Simulation summary

crystalline GaAs (F-43m) containing 6.25 Be_Ga impurities per hundred Ga sites (1.4×10²¹ cm⁻³), neutral dopants arranged periodically, fixed undoped r2SCAN cell, without spin-orbit interaction | TASK on r2SCAN geometries (remark: the same calculation in HSE06 missed its lab check) | computed doped-minus-undoped band gap difference using the host-like band edges 0.079 eV
β-Ga2O3 (C2/m) with In on 2.5% of the Ga sites (9.5×10²⁰ cm⁻³), periodic array of neutral dopants, site beside 6 O, at the undoped r2SCAN lattice, no spin-orbit coupling | LAK on r2SCAN geometries (remark: the same calculation in HSE06 missed its lab check) | computed doped-minus-undoped band gap difference using the host-like band edges 0.020 eV